First-principles data

Q: What does WC give for a Ta-on-Nb substitution (TaNb) in KSrNbPO6 (F-43m, No. 216) (1 in 4)?
A: The density of states within about 0.4 eV of the Fermi level is 0.370 states/eV per atom.

Q: What does LDA give for a sheet of Sb2SeTe2?
A: The lattice constant a is 4.132 Å, the lattice constant b is 7.144 Å and the height between the outermost atoms is 7.255 Å.

Q: What does PBE give for a Fe-on-Ni substitution (FeNi) (site 2 of 2) in Ni4AgZn5 (P4/mmm, No. 123) (25% Fe)?
A: The lattice constant a is 2.716 Å, the lattice constant c is 17.70 Å, the mean distance from the doped site to its 12 nearest neighbours is 2.648 Å and the change in volume per atom is 1.018 %.

Task: estimate the SCAN result for an atomically thin sheet of 3R-TaS2 (4 layers).
Answer: density of states within about 0.2 eV of the Fermi level 0.714 states/eV per atom